First-principles data

Y2O2Te (space group I4/mmm), +1.6% biaxial strain in the (110) plane, other dimensions held by HSE06 -> computed energy band gap 1.64 eV
barium zincate (space group Cmcm, No. 63), ε_biax = +2% in the (010) plane by PBEsol -> static ε_r 21.4